First-principles data

orthorhombic (Pca2_1) ZrO₂(111) ferroelectric capacitor with Ru(0001) electrodes at zero bias, 6 cation planes thick, hcp Ru strained to fit the film, abrupt single-domain model, polarization counted from cubic fluorite, polarized from bottom to top, with one O vacancy just above cation plane 4 from the bottom (by its place in the cubic fluorite), on a site that is threefold in the bulk, one per 46 Å², neutral cell
functional: LDA on r2SCAN+rVV10 geometries
remark: not checked against measurements; an energy is sensitive to spin
uncorrected vacancy formation energy referenced to O₂ at 0 K: 6.35 eV

quartz (SiO₂) (P3₂21, trigonal), nearest-neighbor B_Si–Ge_Si pair, total spin moment of 1 μB in the -2 charge state and 0 μB in the -3 charge state, with a metastable structure in the -3 charge state
functional: DD-r2SCAN
remark: one charge is never the lowest (negative U); the pair isn't bound at some charges; an unsure charge correction; one vibration describes it poorly; such values missed their lab check
SHR in charge state -2, from the geometry of charge state -3: 45
effective harmonic phonon energy of the q = -2 potential energy curve in the -2/-3 configuration coordinate diagram: 45 meV
SHR in charge state -3, from the geometry of charge state -2: 37
effective harmonic phonon energy of the q = -3 potential energy curve in the -2/-3 configuration coordinate diagram: 66 meV
FWHM at 0 K of the luminescence from hole capture by a centre of charge -3: 0.58 eV

gas-phase dissociative electron attachment e⁻ + GeHEt3 → GeHEt2⁻ + C2H5
functional: CCSD(T)//ωB97X-D3(BJ)
remark: not checked against measurements
reaction threshold energy from thermochemistry at 0 K: 1.92 eV

gaseous CClBrI, name: bromochloroiodomethyl radical
functional: binary-encounter-Bethe (BEB) theory on G0W0 levels//ωB97X-D3(BJ)
remark: this method missed its lab check
maximum total EI cross section: 15.0 Å²

amorphous Al₂O₃/amorphous InGaZn₄O₇ heterostructure, O atom (bonded to 3 Zn at 1.90 to 2.04 Å and 1 Sn at 2.09 Å; bonded to the added Sn; 6.2 Å into the amorphous InGaZn4O7 from the other interface) at Sn on Zn's site with added H (charge +3; 6.2 Å into the amorphous InGaZn4O7 from the interface) in a stack
functional: HSE06 ΔSCF
remark: atoms' shifts narrowly missed their lab check; one small model of the interface; includes a wider rearrangement of the stack
oxygen 1s binding energy minus its average over the interior of the amorphous InGaZn₄O₇ lacking the defect: 1.46 eV

am-Ga₂O₃, Ga atom (bonded to 5 O at 1.86 to 2.02 Å), no defects, quench #6
functional: r2SCAN with semicore states
remark: such values missed their lab check; a learned potential made the glass
⁷¹Ga C_Q: -13.0 MHz

fluorinated hexagonal wurtzite (P6_3mc) ZnO(101̄0) with 11.9 F/nm², ligand transfer F* + TiBr4 → Br* + TiFBr3, which hands Br to a top Zn atom (originally bonded to 4 F and 1 O), 1.34 nm^2 surface supercell
functional: r2SCAN+rVV10
remark: this method missed its lab check on barriers; a higher saddle may lie on the way; a lower path may exist; the barrier may be largely the molecule's release from another site; the surface is metastable, as it has a lower form
ETS − E_separated reactants: -0.84 eV
reverse activation energy from the adsorbed products: 0.86 eV

gaseous BMe(OH), name: hydroxo(methyl)boron
functional: binary-encounter-Bethe (BEB) theory on G0W0 levels//ωB97X-D3(BJ)
remark: not checked against measurements
electron ionization (EI) cross-section peak energy: 76 eV

reaction Hf(N(CH3)2)3(NH2)(Cp)* → Hf(N(CH3)2)3Cp(NH)* + H* on Hf/N-terminated HfN(100)
functional: r2SCAN+rVV10//rev-vdW-DF2
remark: the same calculation in rev-vdW-DF2 missed its lab check; only an estimate, as no saddle converged
energy barrier for the surface reaction from the adsorbed initial state: 1.06 eV

Pt2Si (I4/mmm), cleavage on the (110) plane, with a stepped cut in a cell of 5.58 × 5.96 Å
functional: PBEsol on rescaled r2SCAN geometries
remark: not checked against measurements
work of cleavage into two relaxed surfaces with the energetically most favourable structure found at the r2SCAN level: 3.73 J/m²

one additional N atom incorporated in an amorphous Ta₅₀C₂₅N₂₅ matrix, single model, ground-state site, Ta neighbours (2.10, 2.14, 2.15, 2.19, 2.25 Å), ZPE not included
functional: DFT (r2SCAN)
remark: not checked against measurements; a learned potential made the glass
dissolution energy per atom from gaseous N₂ at the most stable site: -1.88 eV

CH2 adsorbed on Si-terminated PtSi(011) (axes b < a < c) precovered with 3.8 CH3 per nm², cell cross-section 1.58 nm^2
functional: RPBE//rev-vdW-DF2
remark: the same calculation in rev-vdW-DF2 missed its lab check on clean surfaces; an adsorbed state may be short-lived
change in adsorption energy relative to the clean surface (positive = weaker binding): 0.02 eV

(0001)-oriented α-Al₂O₃ with a hydroxylated surface (15.3 bridging OH sites/nm²), band of the O-H stretch of hydrogen-bonded OH bonded to two Al and Zn (the lower in wavenumber of 2 such; one mode per cell) at the reacting site after the step O-SiMe3* + ZnEt2 → O-ZnEt* + SiMe3Et (earlier: SiMe3(NMe2) binds at O-H and loses NMe2 as HNMe2), supercell cross-section 1.4 nm²
functional: r2SCAN+rVV10
remark: not checked against measurements; the product may have lower forms
infrared intensity per cell for polarization perpendicular to the surface: 1.4 km/mol

4H-SiC (P63mc), C on Si's site next to Ti on Si's site, 4H polytype, charge -1, spin 1/2, on the quasi-cubic site of Si and the quasi-cubic site of Si, about C1 symmetry, nucleus: Si with 4 C at 1.83 to 1.90 Å, 3.15 Å from the atom with the most spin
functional: DD-PBE0 on HSE06 geometries
remark: rough, as it's sensitive to the k-mesh; the isotropic part lacks core polarization
²⁹Si isotropic hyperfine coupling constant: -37.4 MHz
²⁹Si dipolar hyperfine coupling T (A∥ = a_iso + 2T): -1.11 MHz

fluorinated rutile SnO₂(110) (9.3 F/nm²), ligand transfer F* + Sn(acac)2 → acac* + SnF(acac), which hands acac to a top Sn atom (originally bonded to 5 O and 1 F), 1.29 nm^2 surface supercell
functional: rev-vdW-DF2//r2SCAN+rVV10
remark: not checked against measurements; sensitive to the slab's thickness
reaction energy ΔE = E(separated products) − E(separated reactants): -0.10 eV
reaction energy before product desorption, relative to the separated reactants: -0.96 eV
energy to desorb the gaseous product: 0.86 eV

non-crystalline In-Zn oxide of metal composition In:Zn = 1:2, In atom (bonded to 5 O; 3.38 Å from the defect) at an O vacancy with one H 2.5 Å away (charge -1; as H on metal; the missing O was bonded to 1 In and 3 Zn; the metals nearest to the vacant site are In at 1.6 Å, Zn at 1.8 Å, Zn at 1.8 Å, Zn at 2.1 Å and In at 3.4 Å)
functional: DFT (r2SCAN)
remark: not checked against measurements; a learned potential made the glass; it may ionize in a larger cell; metals trap two of the electrons, and in HSE06 such forms are almost never as stable as charge +1; without the cell's charged background, about 0.2 eV higher per unit of positive charge; with the core hole its sign may differ
initial-state In 1s core-level shift (CLS) from the mean In binding energy in the defect-free film: 0.24 eV
ΔEB(In 1s, initial state) with respect to the same site in the defect-free cell: 0.09 eV

non-crystalline In-Ga oxide of metal composition In:Ga = 1:2, In atom (with a share of the trapped electrons; neighbours O at 2.12, 2.15, 2.22 and 2.25 Å; nearest metal Ga at 2.64 Å; 3.7 Å from the defect) at interstitial H (charge -1; as a hydroxyl; nearest metals Ga at 2.4 Å, Ga at 2.5 Å, Ga at 2.8 Å, In at 2.9 Å and In at 3.2 Å)
functional: LAK on r2SCAN geometries
remark: such values missed their lab check, which had only other elements; a learned potential made the glass; metals trap two of the electrons, and in HSE06 such forms are almost never as stable as charge +1; includes a lasting rearrangement of the glass
quadrupole coupling constant C_Q of ¹¹⁵In: -264 MHz
EFG asymmetry parameter η: 0.14

AlP (F-43m) at a substitutional Ge doping level of 3.8×10²⁰ cm⁻³ (P-site dopant fraction x = 1.56%), ordered neutral dopants, r2SCAN lattice parameters of the pristine host, site symmetry 3m, spin-orbit coupling neglected
functional: DFT (r2SCAN)
remark: not checked against measurements
theoretical host bandgap before doping: 1.933 eV

A-La₂O₃, nearest-neighbor Al_La–N_O pair, charge +2, spin 1/2, on the O site with 4 La at a mean 2.39 Å, about C1 symmetry, nucleus: Al with 3 O at 1.78 Å and 1 N at 1.94 Å, part of the defect, 1.94 Å from the atom with the most spin
functional: PBEsol on HSE06 geometries
remark: the isotropic part lacks core polarization
isotropic component of the aluminum-27 hyperfine interaction: -21.8 MHz
b(²⁷Al) = (A∥ − A_iso)/2: 1.47 MHz

amorphous SiOCN with 11 at.% H (Si₄₀O₄₀N₁₈C₁₀H₁₄ model), reaction Si-O + CH3OH → Si-OCH3 + H-O of one molecule with one Si-O bond, breaking one 1.63 Å bond, chosen for its low saddle-point energy, between an attacked Si with 4 O ligands and a leaving O linking 2 Si at an angle of 144°
functional: r2SCAN on r2SCAN+rVV10 geometries
remark: not checked against measurements; the glass is a bond-switching model
energy of the molecular precursor state relative to the gas-phase molecule plus the empty glass: -0.45 eV

reaction Ir(C2H4)2(Cp)* → Ir(C2H4)2* + (Cp)* on Ir(211) precovered with 5.5 H per nm², cell cross-section 1.82 nm^2
functional: harmonic transition-state theory on optB88-vdW//rev-vdW-DF2
remark: the same calculation in rev-vdW-DF2 missed its lab check on clean surfaces' barriers; an adsorbate's ring lies on the surface, and has nearly left its metal; the barrier may be far too high, as the path may not begin at the reactant's lowest pose; may be too fast, as any rise to the separated fragments isn't counted
log10 of the rate constant of the forward reaction in s⁻¹ at 200 °C: -1.1
log10 of the rate constant of the forward reaction in s⁻¹ at 300 °C: 1.2
log10 of the rate constant of the forward reaction in s⁻¹ at 400 °C: 2.9

gas-phase dissociative electron attachment e⁻ + P(SiMe3)Cl2 → PCl2⁻ + SiMe3
functional: ωB97M-V//ωB97X-D3(BJ)
remark: not checked against measurements
reaction threshold energy from thermochemistry at 0 K: 1.36 eV

C diffusion along the Σ19 (116)[1-10] symmetric tilt grain boundary in bcc Mo
functional: DFT (r2SCAN)
remark: this method missed its lab check
Q ∥ [11̄0] (incl. any defect formation): 1.04 eV
Q ∥ [331̄] (incl. any defect formation): 3.42 eV
minimum activation energy over directions, referenced to bulk diffusion: -0.28 eV
minimum Qgb plus segregation energy, relative to lattice diffusion: -2.78 eV

subsurface interstitial C under the Al-terminated Al3Ti(110) surface, 1.4 C atoms/nm², most stable site 2.15 to 5 Å deep
functional: rev-vdW-DF2
remark: this method missed its lab check on pure metals
carbon absorption energy from CH₄ gas with release of 2 H₂ to the gas phase (positive = endothermic): 1.36 eV
energy relative to the adsorbed state C*: -0.80 eV